Simulation summary

compound; symmetry; system; theory; specific surface energy [J m⁻²]
tetragonal HfZrMoZn(110) surface; #99; thickness t = 4.8 Å; MACE-MPA-0 (machine-learned potential); 1.68